Calculations on RuSi (Pm-3m, no. 221) (tensile axis [100], superimposed isotropic tension held at 2 GPa, remaining stresses relaxed, with the hydrostatically expanded crystal as the stress and strain reference) with r²SCAN (remark: past the first instability in r2SCAN) yield a strain enthalpy (at 8.8% tensile strain) of 110.0 meV/atom, a strain enthalpy (at 10% tensile strain) of 136.6 meV/atom, a strain enthalpy (at 10.9% tensile strain) of 156.4 meV/atom, a strain enthalpy (at 12.5% tensile strain) of 189.8 meV/atom and a strain enthalpy (at 15% tensile strain) of 240.3 meV/atom.